Fe23B6 (space group Cmmm) / r²SCAN / theoretical band gap: 0.00 eV
MgBeSiC2 (space group P3m1) / HSE / theoretical band gap: 2.19 eV